Formula; Space group; Case; Functional; Remark; Result
alpha-quartz SiO2; P3_221, no. 154; B on the Si site complexed with S on the O site, charge 0, C1 symmetry, local vibrational mode: the 3rd highest of 4, in a phonon gap; HSE06 at r²SCAN's lattice; its lab check passed, but had no case like this; ν_harm 950 1/cm
melt-quenched amorphous InGaZnO4 (quench rate 3 K/ps); -; "O atom (bonded to 1 In and 2 Ga; 3.38 Å from the defect) at an O vacancy holding one H (charge -1; as H on metal; the missing O was bonded to 1 In, 1 Ga and 2 Zn; nearest metals Ga at 1.7 Å, Zn at 1.9 Å, In at 2.4 Å, Zn at 2.5 Å and Ga at 3.5 Å)"; HSE06 on r²SCAN geometries; "such values missed their lab check; a learned potential made the glass; it may ionize in a larger cell; metals trap two of the electrons, and in HSE06 such forms are almost never as stable as charge +1"; ¹⁷O quadrupole coupling C_Q (eQV_zz/h) 4.58 MHz
CH2CH2CH2C adsorbed on Ru(0001); -; -; rev-vdW-DF2; -; "net adsorbate charge (Bader partitioning of the electron density) -0.65 e; work function change upon adsorption at one adsorbate per 1.02 nm² -0.65 eV; highest adsorbate normal-mode frequency (harmonic approximation) 2955 1/cm"
the reaction Mo(PhEt)2(g) + 22 CH3CH2OH(g) → Mo(s) + 22 CH3CHO(g) + 16 CH4(g); -; PhEt: ethylbenzene; optB88-vdW//rev-vdW-DF2; this method missed its lab check, putting depositions too far uphill; "reaction energy (electronic) 2.22 eV; ΔrG at 200 °C, pi = 1 bar for every gas -11.67 eV; ΔrG at 300 °C, pi = 1 bar for every gas -14.01 eV; ΔrG at 400 °C, pi = 1 bar for every gas -16.34 eV"
amorphous HfO2 with 6.7 OH per nm²; -; 1,2-ethanedithiol adsorbed, 1.19 nm² cell, gas at 10 Pa; transition-state theory on rev-vdW-DF2//r²SCAN+rVV10; "not checked against measurements; one patch of a glass that a learned potential made"; log10(θ) at adsorption-desorption equilibrium for the intact molecule, 250 °C, reactions ignored -3.6
Si(001)-(2×1) slab with the remaining surface sites passivated by hydrogen; -; band of the symmetric Ge-H stretch of GeH3 bonded to Ge (one mode per cell) at the reacting site after the step GeH4(g) → GeH3* + H* (at the two atoms of one dimer (bare Ge and bare Ge)), slab model with a cell area of 2.4 nm²; r²SCAN+rVV10; "not checked against measurements; this method's intensities are noisy on Si and Ge, and weak ones by twofold or more; the product may have lower forms"; IR intensity per cell with the field normal to the surface 28 km/mol